Simulation summary

Formula	Space group	Theory	Remark	Result
Mg6SnSiNF	F-43m, #216	HSE06	-	shear modulus (Hill average) 46.11 GPa; Young's modulus (Hill average) 113.5 GPa; elastic constant C11 132.7 GPa; elastic constant C12 39.16 GPa; elastic constant C44 45.68 GPa; Poisson's ratio (Hill average) 0.231
spinel Ni3Se4	-	SevenNet-0 (machine-learned potential)	-	shear modulus (Hill average) 15.18 GPa; Young's modulus (Hill average) 43.34 GPa; elastic constant C11 114.1 GPa; elastic constant C12 93.17 GPa; elastic constant C44 19.48 GPa; Poisson's ratio (Hill average) 0.428
PbZnTe2	C2/m, #12	SevenNet-0 (machine-learned potential)	-	shear modulus (Hill average) 10.21 GPa; Young's modulus (Hill average) 26.32 GPa; Poisson's ratio (Hill average) 0.289; longitudinal speed of sound in a polycrystal 2.266 km/s; transverse speed of sound in a polycrystal 1.235 km/s; elastic Debye temperature 128.2 K
K2PdS2	Pbam, #55	PET-OMAD-S (machine-learned potential)	-	shear modulus (Hill average) 16.20 GPa; Young's modulus (Hill average) 41.98 GPa; energy relative to the Immm structure 26.75 meV/atom; Poisson's ratio (Hill average) 0.296; longitudinal speed of sound in a polycrystal 4.018 km/s; transverse speed of sound in a polycrystal 2.163 km/s
Ir2In5	C2/c, #15	PET-OMat-S (machine-learned potential)	-	shear modulus (Hill average) 30.22 GPa; Young's modulus (Hill average) 81.48 GPa; Poisson's ratio (Hill average) 0.348; longitudinal speed of sound in a polycrystal 3.484 km/s; transverse speed of sound in a polycrystal 1.681 km/s; elastic Debye temperature 203.1 K
Cd3Ag2Zn	Cmmm	MACE-MPA-0 (machine-learned potential)	-	shear modulus (Hill average) 14.32 GPa; Young's modulus (Hill average) 39.72 GPa; Poisson's ratio (Hill average) 0.387; longitudinal speed of sound in a polycrystal 2.950 km/s; transverse speed of sound in a polycrystal 1.268 km/s; elastic Debye temperature 159.3 K
In5AlP4Sb2	P3m1	SevenNet-l3i5 (machine-learned potential)	-	shear modulus (Hill average) 21.70 GPa; Young's modulus (Hill average) 56.88 GPa; elastic constant C11 80.47 GPa; elastic constant C12 33.89 GPa; elastic constant C13 30.86 GPa; elastic constant C33 100.3 GPa
W2IrPtNi2	P4mm, #99	HSE06	-	shear modulus (Hill average) 116.0 GPa; Young's modulus (Hill average) 306.0 GPa; elastic constant C11 488.8 GPa; elastic constant C12 157.7 GPa; elastic constant C13 212.9 GPa; elastic constant C33 384.9 GPa
KSbBr4	C2/m, #12	SevenNet-0+D3(BJ) (machine-learned potential)	-	shear modulus (Hill average) 7.61 GPa; Young's modulus (Hill average) 19.55 GPa; Poisson's ratio (Hill average) 0.284
Ga7Ge5	Cm	PET-OMAD-S (machine-learned potential)	doubtful	shear modulus (Hill average) 23.12 GPa; Young's modulus (Hill average) 62.84 GPa; Poisson's ratio (Hill average) 0.359; longitudinal speed of sound in a polycrystal 4.014 km/s; transverse speed of sound in a polycrystal 1.881 km/s; elastic Debye temperature 240.4 K
CrPt2In	P4/mmm	PBEsol	-	shear modulus (Hill average) 77.68 GPa; Young's modulus (Hill average) 204.3 GPa; highest zone-centre vibration of the computed cell 228.6 cm⁻¹; largest spin moment on one atom 3.486 μB; Poisson's ratio (Hill average) 0.315; longitudinal speed of sound in a polycrystal 4.441 km/s
ordered Cd0.5Hg0.5Se0.5Te0.5	P3m1, #156	Stillinger-Weber (force field)	-	shear modulus (Hill average) 19.75 GPa; Young's modulus (Hill average) 51.95 GPa; elastic constant C11 75.41 GPa; elastic constant C12 33.93 GPa; elastic constant C13 31.07 GPa; elastic constant C33 78.47 GPa
ordered Cs0.5Rb0.5Na2As	Pmm2, #25	PBEsol	-	shear modulus (Hill average) 8.06 GPa; Young's modulus (Hill average) 20.48 GPa; Poisson's ratio (Hill average) 0.270; longitudinal speed of sound in a polycrystal 2.943 km/s; transverse speed of sound in a polycrystal 1.652 km/s; elastic Debye temperature 171.8 K
Nb4GeC3	P63/mmc, #194	PET-OMAD-S (machine-learned potential)	-	shear modulus (Hill average) 114.7 GPa; Young's modulus (Hill average) 291.0 GPa; elastic constant C11 350.1 GPa; elastic constant C12 129.7 GPa; elastic constant C13 160.1 GPa; elastic constant C33 286.2 GPa
BeCd3S2Se2	R3m, #160	r2SCAN	-	shear modulus (Hill average) 18.09 GPa; Young's modulus (Hill average) 49.31 GPa; elastic constant C11 81.61 GPa; elastic constant C12 44.68 GPa; elastic constant C13 43.90 GPa
HfTiPd4	Pmma	PET-OMat-S (machine-learned potential)	doubtful: it relaxed to a cell whose proportions differ from the given one's by over 8%	shear modulus (Hill average) 37.51 GPa; Young's modulus (Hill average) 104.2 GPa; highest zone-centre vibration of the computed cell 250.6 cm⁻¹; energy relative to the Cmmm order -3.675 meV/atom; Poisson's ratio (Hill average) 0.389; longitudinal speed of sound in a polycrystal 4.330 km/s
Ti2ScN	R-3m	MACE-MPA-0 (machine-learned potential)	-	shear modulus (Hill average) 49.36 GPa; Young's modulus (Hill average) 130.8 GPa; elastic constant C11 257.1 GPa; elastic constant C12 75.10 GPa; elastic constant C13 52.91 GPa; elastic constant C33 247.3 GPa
BaCuGe2	R-3m	MACE-MPA-0 (machine-learned potential)	-	shear modulus (Hill average) 19.86 GPa; Young's modulus (Hill average) 52.57 GPa; elastic constant C11 84.29 GPa; elastic constant C12 36.17 GPa; elastic constant C13 31.39 GPa; elastic constant C33 81.28 GPa
PbLaN	P4/nmm, #129	SevenNet-0 (machine-learned potential)	-	shear modulus (Hill average) 8.01 GPa; Young's modulus (Hill average) 21.44 GPa; elastic constant C11 36.37 GPa; elastic constant C12 24.86 GPa; elastic constant C13 13.51 GPa; elastic constant C33 28.53 GPa
ordered Hg0.5Zn0.5Se0.5Te0.5	P-4m2, #115	PET-OMat-S (machine-learned potential)	-	shear modulus (Hill average) 17.74 GPa; Young's modulus (Hill average) 46.69 GPa; elastic constant C11 70.85 GPa; elastic constant C12 21.07 GPa; elastic constant C13 35.27 GPa; elastic constant C33 55.62 GPa
Ti5NbCo6	Immm, #71	SevenNet-l3i5 (machine-learned potential)	doubtful: it relaxed to a cell whose proportions differ from the given one's by over 8%	shear modulus (Hill average) 30.07 GPa; Young's modulus (Hill average) 85.22 GPa; Poisson's ratio (Hill average) 0.417; longitudinal speed of sound in a polycrystal 5.458 km/s; transverse speed of sound in a polycrystal 2.062 km/s; elastic Debye temperature 293.1 K
CaHfN2	I41/amd, #141	PBEsol	-	shear modulus (Hill average) 89.37 GPa; Young's modulus (Hill average) 230.2 GPa; elastic constant C11 386.3 GPa; elastic constant C12 89.97 GPa; elastic constant C13 84.11 GPa; elastic constant C33 342.8 GPa
Ba2BiNbO6	C2/m	PBEsol	-	shear modulus (Hill average) 43.65 GPa; Young's modulus (Hill average) 118.0 GPa; Poisson's ratio (Hill average) 0.352; longitudinal speed of sound in a polycrystal 5.147 km/s; transverse speed of sound in a polycrystal 2.460 km/s
Ru3ZnSi2	P4/mmm	PET-OMat-S (machine-learned potential)	-	shear modulus (Hill average) 93.90 GPa; Young's modulus (Hill average) 245.2 GPa; elastic constant C11 390.5 GPa; elastic constant C12 138.4 GPa; elastic constant C13 132.0 GPa; elastic constant C33 318.2 GPa
CdTaNi2	P4/mmm, #123	PET-OMat-S (machine-learned potential)	-	shear modulus (Hill average) 49.79 GPa; Young's modulus (Hill average) 132.5 GPa; elastic constant C11 180.5 GPa; elastic constant C12 136.9 GPa; elastic constant C13 89.05 GPa; elastic constant C33 189.6 GPa
W2MoSi2	P4/mbm, #127	PET-OMat-S (machine-learned potential)	-	shear modulus (Hill average) 79.47 GPa; Young's modulus (Hill average) 213.3 GPa; elastic constant C11 296.8 GPa; elastic constant C12 188.1 GPa; elastic constant C13 193.2 GPa; elastic constant C33 284.6 GPa
Ca8Co	Fm-3m, #225	r2SCAN	-	shear modulus (Hill average) 8.87 GPa; Young's modulus (Hill average) 22.96 GPa; elastic constant C11 24.87 GPa; elastic constant C12 15.40 GPa; elastic constant C44 13.49 GPa; Poisson's ratio (Hill average) 0.294
In3ScO6	R-3	MACE-MPA-0 (machine-learned potential)	-	shear modulus (Hill average) 58.75 GPa; Young's modulus (Hill average) 155.8 GPa; elastic constant C11 240.4 GPa; elastic constant C12 109.7 GPa; elastic constant C13 114.6 GPa; elastic constant C33 191.4 GPa
Y3ScAl4O12	Pm, #6	r2SCAN	-	shear modulus (Hill average) 124.8 GPa; Young's modulus (Hill average) 313.6 GPa; Poisson's ratio (Hill average) 0.257; longitudinal speed of sound in a polycrystal 8.656 km/s; transverse speed of sound in a polycrystal 4.951 km/s
Ba6Zn2AgIn3	Immm, #71	PET-OMat-S (machine-learned potential)	-	shear modulus (Hill average) 11.15 GPa; Young's modulus (Hill average) 28.72 GPa; Poisson's ratio (Hill average) 0.288; longitudinal speed of sound in a polycrystal 2.670 km/s; transverse speed of sound in a polycrystal 1.457 km/s; elastic Debye temperature 145.1 K
SrSe2	C2/c	PBEsol	-	shear modulus (Hill average) 17.16 GPa; Young's modulus (Hill average) 45.16 GPa; Poisson's ratio (Hill average) 0.316; longitudinal speed of sound in a polycrystal 3.626 km/s; transverse speed of sound in a polycrystal 1.883 km/s; elastic Debye temperature 206.4 K
In4Al3P6As	R3m	PET-OMat-S (machine-learned potential)	-	shear modulus (Hill average) 35.58 GPa; Young's modulus (Hill average) 90.34 GPa; elastic constant C11 118.3 GPa; elastic constant C12 41.13 GPa; elastic constant C13 34.07 GPa; elastic constant C33 133.0 GPa